Computed values

amorphous InGaZnO4, O atom (bonded to 1 In, 1 Ga and 1 Zn at 1.93 to 2.07 Å), defect-free, quenched sample 5 by r2SCAN (remark: such values missed their lab check; a learned potential made the glass; the sign means little, as η is near 1) → quadrupole coupling C_Q of ¹⁷O 3.11 MHz, field-gradient asymmetry η 0.99